Simulation summary

## Zr3N (R-3c)
GGA-PBEsol results
elastic stiffness c33: 234.8 GPa
elastic stiffness c44: 74.99 GPa
polycrystalline Poisson's ratio ν (Hill average): 0.290
polycrystalline longitudinal sound velocity: 5.886 km s⁻¹
polycrystalline shear wave velocity: 3.200 km s⁻¹
Debye characteristic temperature from elastic data: 408.1 K

## ZrTi2N3 (P-6m2)
r2SCAN+SOC results
average volume per atom: 10.4 Å³ per atom

## CoPt8 (I4/mmm)
WC results
N(E) within ~0.2 eV of E_F: 1.397 states/eV per atom
spin polarization near E_F: -32.90 %
maximum atom-resolved spin moment: 2.130 μ_B

## Rb3Al2GaBi3H3 (R3)
MACE-MPA-0 (machine-learned potential) results
isotropic shear modulus μ (Hill approximation): 9.62 GPa
Young's modulus E in the Hill approximation: 25.08 GPa
maximum phonon frequency at Γ (simulation cell): 1462 cm^-1
formation energy referenced to the P3m1 phases of RbGaBiH and RbAlBiH: 1.801 meV/atom
polycrystalline Poisson's ratio ν (Hill average): 0.303
polycrystalline longitudinal sound velocity: 2.643 km s⁻¹